formula & symmetry & functional & remark & result \\
\hline
tetragonal MgTiPdIn & P4mm, no. 99 & r2SCAN meta-GGA & - & absorptive part of the interband relative permittivity at 3 eV 23; absorptive part of the interband relative permittivity at 5 eV 6.5 \\
tetragonal Na2CuNbS4 & P-42m, no. 111 & r²SCAN+rVV10 & - & nearest-neighbour bond length d(Nb–S) 2.30 Å; nearest-neighbour bond length d(Cu–S) 2.32 Å; nearest-neighbour bond length d(Na–S) 2.82 Å \\
orthorhombic HoPtGa & Pnma, no. 62 & r2SCAN meta-GGA & - & resistivity–mean free path product along the worst axis 22.9 ×10⁻¹⁶ Ω m² \\
monoclinic PdTeI6 & C2/m, no. 12 & r²SCAN+rVV10 & - & enthalpy of formation -0.1 eV/atom \\
rhombohedral RbRa2AtO6 & R-3, no. 148 & r2SCAN meta-GGA & - & mean atomic volume 19 Å^3/atom \\
monoclinic C14H10BrN3 & Cc, no. 9 & HSE06 hybrid DFT & - & calculated band gap 2.5 eV \\
triclinic C15H12N4OS & P-1, no. 2 & r²SCAN+rVV10 & - & magnitude of C_Q(S) 33.0 MHz; highest pure quadrupole resonance frequency of sulfur 18.6 MHz \\
tetragonal Er2Fe3Si5 & P4/mnc, no. 128 & r2SCAN meta-GGA & - & density of states at the Fermi level 0.31 per eV per atom \\
cubic AgNi5Te8 & F-43m, no. 216 & r2SCAN meta-GGA & - & occupation n_4d per Ag atom 9.8; DOS-weighted average of E − E_F over occupied Ag 4d states -5.32 eV; occupation n_3d per Ni atom 8.8; DOS-weighted average of E − E_F over occupied Ni 3d states -2.37 eV; occupation n_5s per Te atom 1.9; DOS-weighted average of E − E_F over occupied Te 5s states -11.95 eV \\
cubic BaSrMgTaO6 & F-43m, no. 216 & HSE06 hybrid DFT & - & calculated band gap 0.0 eV \\
hexagonal Ba6PdSb2 & P-62m, no. 189 & r²SCAN+rVV10 & - & occupation n_5p per Ba atom 6.0; DOS-weighted average of E − E_F over occupied Ba 5p states -14.56 eV; occupation n_4d per Pd atom 9.7; DOS-weighted average of E − E_F over occupied Pd 4d states -2.68 eV; occupation n_5s per Sb atom 1.8; DOS-weighted average of E − E_F over occupied Sb 5s states -9.07 eV \\
K2AgAuS2 & C2/m & r²SCAN+rVV10 & - & energy above the ground-state hull 3 meV/atom; energy of cohesion 3.31 eV/atom; crystallographic density D_x 4.80 g cm⁻³; ΔE_f with SOC -0.811 eV/atom \\
Cu2AuGa & I-4m2 & r2SCAN meta-GGA & - & absorptive part of the interband relative permittivity at 3 eV 10; absorptive part of the interband relative permittivity at 5 eV 6.9 \\
La3GaGe & Pmmn & r2SCAN meta-GGA & - & occupation n_4p per Ga atom 2.1; DOS-weighted average of E − E_F over occupied Ga 4p states -1.36 eV; occupation n_4s per Ge atom 1.3; DOS-weighted average of E − E_F over occupied Ge 4s states -8.10 eV; occupation n_4p per Ge atom 2.9; DOS-weighted average of E − E_F over occupied Ge 4p states -1.89 eV \\
orthorhombic Y7Mg2Co2 & Imm2, no. 44 & r2SCAN meta-GGA & - & average QTAIM charge of Y 1.01 e; average QTAIM charge of Mg -0.97 e; average QTAIM charge of Co -2.58 e \\
orthorhombic LiCuUS4 & Imm2, no. 44 & r2SCAN meta-GGA & - & nearest-neighbour bond length d(Cu–S) 2.33 Å; nearest-neighbour bond length d(Li–S) 2.47 Å; nearest-neighbour bond length d(U–S) 2.62 Å \\
monoclinic CaNiH3BP2O10 & C2/c, no. 15 & r²SCAN+U & - & occupation n_3d per Ni atom 8.2; occupied Ni 3d band center relative to the valence band maximum -1.71 eV; occupation n_1s per H atom 0.4; occupied H 1s band center relative to the valence band maximum -7.15 eV; occupation n_2p per B atom 1.1; occupied B 2p band center relative to the valence band maximum -6.50 eV \\
monoclinic Mn(HSO4)2·H2O & P21/c, no. 14 & HSE06 hybrid DFT & - & calculated direct band gap 6.32 eV \\
monoclinic Y2RuSi2 & C2/m, no. 12 & r2SCAN meta-GGA & - & elastic stiffness C46 -0.3 GPa \\
KNaSmNbO5 & P4/nmm & r2SCAN meta-GGA & - & occupation n_3p per K atom 6.0; occupied K 3p band center relative to the valence band maximum -12.72 eV; occupation n_5d per Sm atom 1.2; occupied Sm 5d band center relative to the valence band maximum -2.65 eV; occupation n_4d per Nb atom 2.6; occupied Nb 4d band center relative to the valence band maximum -3.42 eV \\
monoclinic Rb2Ag2SnCl6 & C2/m, no. 12 & r²SCAN+rVV10 & - & nearest-neighbour bond length d(Ag–Cl) 2.44 Å; nearest-neighbour bond length d(Sn–Cl) 2.80 Å; nearest-neighbour bond length d(Rb–Cl) 3.26 Å \\
double perovskite Sm2CoMnO6 & - & r²SCAN+U & - & elastic stiffness C44 108 GPa; elastic stiffness C55 85.1 GPa; elastic stiffness C66 81.1 GPa; elastic stiffness C15 1.2 GPa; elastic stiffness C25 -8.3 GPa; elastic stiffness C35 9.9 GPa \\
monoclinic Bi2(SO4)3 & P21/c, no. 14 & r2SCAN meta-GGA & - & electron effective mass 2.20 mₑ \\
tetragonal Ca2PtGa12 & P4/mmm, no. 123 & r2SCAN meta-GGA & - & calculated electronic band gap E_g with SOC included 0.00 eV \\
orthorhombic Sc5SbS4 & Immm, no. 71 & r2SCAN meta-GGA & metallic, and in good metals electrons carry most of the heat & Pugh's ratio B/G 1.75; longitudinal speed of sound 6.38 km/s; shear wave velocity 3.63 km/s; average elastic wave velocity v_m 4.04 km/s; T_D 449 K; amorphous limit of the lattice thermal conductivity 1.1 W/(m·K) \\
trigonal RbNiIO6 & P312, no. 149 & r²SCAN shifted to the HSE06 gap & - & index of refraction at 589 nm for light polarized perpendicular to the c-axis 2.26; real part of the refractive index for E ∥ c at 589 nm 1.92 \\
orthorhombic SrI2 & Pnma, no. 62 & r²SCAN+rVV10 & - & Pugh's ratio B/G 2.04; longitudinal speed of sound 2.66 km/s; shear wave velocity 1.45 km/s; average elastic wave velocity v_m 1.61 km/s; T_D 138 K; amorphous limit of the lattice thermal conductivity 0.25 W/(m·K) \\
trigonal K2Tl4O7 & P-31m, no. 162 & r2SCAN meta-GGA & - & mean atomic volume 17 Å^3/atom \\
spinel MnSc2Se4 & - & HSE06 hybrid DFT & - & calculated band gap 1.9 eV \\
tetragonal Tl3ZnCl5 & I4/mcm, no. 140 & HSE06 hybrid DFT & - & calculated direct band gap 4.06 eV; calculated electronic band gap E_g with SOC included 3.80 eV; calculated lowest direct bandgap including spin-orbit interaction 3.80 eV \\
Zn3Fe2(SeO3)6 & P21/c & r²SCAN+U & - & average QTAIM charge of Zn 1.41 e; average QTAIM charge of Fe 1.98 e; average QTAIM charge of Se 2.10 e; average QTAIM charge of O -1.16 e \\
cubic CuMnFe4O8 & F-43m, no. 216 & r²SCAN+U & - & calculated band gap of the insulating spin channel 1.14 eV \\